Computed values

Within a mean-field microkinetic model on optB88-vdW//rev-vdW-DF2 (worse than guessing on published processes), thermal ALD of Pt on Pt(111) from Pt(acac)2, then HCHO (doses: 10 Pa for 2 s then 100 Pa for 10 s, with 5 s purges, acac: acetylacetonate) (remark: this model missed its lab check; the model has no sink for the precursor's carbon, so any that stays limits growth; no growth of Pt, with solid C favoured; that may be false, as this functional puts deposition too far uphill) is found to have a net Pt growth per cycle (100 °C) of 0.0080 atoms/nm².